Calculated properties

According to r2SCAN, Li2SrSbH (Cmcm) has a formation energy of -0.8 eV/atom.

According to r2SCAN, RaCm2F8 (C2/m) has a formation energy of -4.2 eV/atom.

According to r2SCAN, CaYCuS3 (Cmcm) has a formation energy of -1.9 eV/atom.

According to r2SCAN, Rb3Tm(BO3)2 (P-3m1) has a formation energy of -2.7 eV/atom.